- melt-quenched amorphous InGaZnO₄ (quench rate 3 K/ps), Zn atom (bonded to 4 O; 3.71 Å from the defect) at an O vacancy holding two H (charge +2; as one H on metal and a hydroxyl; the missing O was bonded to 1 In, 1 Ga and 1 Zn; nearest metals In at 2.0 Å, Ga at 2.0 Å, Zn at 2.5 Å, Zn at 2.9 Å and Ga at 2.9 Å): LAK on r2SCAN geometries (remark: such values missed their lab check; a learned potential made the glass) C_Q(⁶⁷Zn) -13.8 MHz
- (101) face of α-cristobalite (SiO₂) bearing 4.9 silicon–hydrogen bonds per square nanometer, reaction Si-H* + SiMe3(NMe2) → Si-NMe2* + SiHMe3 (SiMe3(NMe2) = (dimethylamino)trimethylsilane), 1.63 nm² periodic slab model: rev-vdW-DF2//r2SCAN+rVV10 (remark: not checked against measurements) ΔE_rxn (separated reactants → adsorbed products) -0.56 eV, overall reaction energy, separated reactants to separated products -0.26 eV, gaseous product desorption energy 0.30 eV